{"compound": "Co5Pt7", "space_group": "Cm", "system": "neutral antisite Pt on the Co sublattice (Pt_Co) (site 3 of 5), 36-atom supercell", "method": "DFT-PBEsol", "mean radial shift ⟨Δr⟩ of the defect's first neighbours (negative if inward) [angstrom]": 0.042, "largest host-atom relaxation distance [angstrom]": 0.076}
{"compound": "CaMn4Al8", "space_group": "Immm", "system": "neutral Al vacancy (12-fold site), 26-atom cell", "method": "DFT-r2SCAN", "remark": "doubtful", "mean radial shift ⟨Δr⟩ of the defect's first neighbours (negative if inward) [angstrom]": -0.024, "largest host-atom relaxation distance [angstrom]": 0.083}
{"compound": "Ag4Cu3", "space_group": "R-3m", "system": "neutral vacancy on the Ag sublattice (V_Ag) (next to 12 Ag), 28-atom supercell", "method": "DFT-r2SCAN", "mean radial shift ⟨Δr⟩ of the defect's first neighbours (negative if inward) [angstrom]": -0.020, "largest host-atom relaxation distance [angstrom]": 0.048}
{"compound": "Sr5Cu2O8", "space_group": "I4/mmm", "system": "neutral vacancy on the O sublattice (V_O), 45-atom supercell", "method": "DFT-r2SCAN", "mean radial shift ⟨Δr⟩ of the defect's first neighbours (negative if inward) [angstrom]": 0.136, "largest host-atom relaxation distance [angstrom]": 0.196}